Within DFT-PBEsol, the band of the antisymmetric Hf-O stretch of OH bonded to two Hf (mixed with the bend of OH bonded to two Hf; the higher in wavenumber of 2 such; one mode per cell) at the reacting site before the step O-HfCl3* + H2O → O-HfCl2(OH)* + HCl (earlier: HfCl4 binds at O-H and loses Cl as HCl) on amorphous HfO2 with 6.7 OH/nm² (1.2 nm² cell) (remark: not checked against measurements; one small patch, and a learned potential made the glass; less sure, as it couples to atoms that were held) is found to have an infrared intensity per cell for polarization perpendicular to the surface of 21 km/mol.
the reaction H2* → 2 H* on Al/Sc-terminated Al3Sc(111) precovered with 8.6 Cl per nm² (1.16 nm² cell) was studied in optB88-vdW//rev-vdW-DF2 (remark: the same calculation in rev-vdW-DF2 missed its lab check on clean surfaces' barriers), where its activation barrier relative to the adsorbed reactant equals 0.66 eV, its E_TS − E(separately adsorbed products) equals 1.18 eV and its E_TS relative to the gas-phase reactant equals 0.58 eV.
N substituting for O, with H added, near the a-Al2O3/a-InGaZn4O7 interface (0.3 Å into the amorphous Al2O3 from interface 1) was studied in DFT-HSE06 (remark: one site in one model; includes a wider rearrangement of the stack; this method missed its lab check), where its +3/0 trap level above the valence band edge of amorphous InGaZn4O7 equals 1.01 eV.
gaseous HfMeCl3 (name: trichloro(methyl)hafnium) was studied in binary-encounter-Bethe (BEB) theory on G0W0 levels//ωB97X-D3(BJ) (remark: not checked against measurements), where its total electron-impact ionization cross section Q_ion(100 eV) equals 16.7 Å², its total electron-impact ionization cross section Q_ion(200 eV) equals 12.9 Å², its total electron-impact ionization cross section Q_ion(500 eV) equals 7.41 Å² and its total electron-impact ionization cross section Q_ion(1000 eV) equals 4.45 Å².
Within r2SCAN+rVV10, the ligand transfer F* + Ga(NMe2)3 → NMe2* + GaF(NMe2)2, which hands NMe2 to a top Ga atom (originally bonded to 5 F) on GaF3(01-12) at its fivefold site (2.01 nm² cell) (remark: not checked against measurements) is found to have an adsorption energy of the reactant in the initial state, negative when bound of -3.64 eV and a ΔE_rxn (separated reactants → adsorbed products, before desorption) of -2.97 eV.
An ordered monolayer of the silanetriol C11H24O3Si (O-H* + R-Si(OH)3 → O-Si(OH)2R* + H2O, R = undec-10-enyl) on OH-terminated α-Al2O3(0001) with a bridging OH density of 15.3 nm⁻² (3.41 molecules per nm², 2 per cell) was studied in optB88-vdW on rev-vdW-DF2 geometries (remark: this kind of calculation missed its lab check; such changes were mostly too negative; the silanes aren't cross-linked), where its ΔΦ (vacuum level shift, no band bending) equals 1.85 eV.
Within optB86b-vdW on r2SCAN geometries, sodium diffusion by exchange with a vacancy in Mo3Si (trimolybdenum silicide) [Pm-3n] (on Mo's site, paired with a vacancy of Mo) (remark: not checked against measurements) is found to have a binding energy of the solute–vacancy pair (positive values mean binding) of 1.01 eV.
a single Hf atom adsorbed on Os(0001) was studied in r2SCAN+rVV10, where its nearest-neighbor Os distance at the saddle point of the minimum-barrier hop equals 2.47 Å, its adatom z coordinate at the saddle point of the easiest hop, with the clean surface's topmost atom at z = 0 equals 2.00 Å, its Bader charge at the saddle point of the lowest-barrier hop equals 1.29 e and its magnitude of the adatom's Hirshfeld spin moment at the transition state of the lowest-barrier hop equals 0.00 μ_B.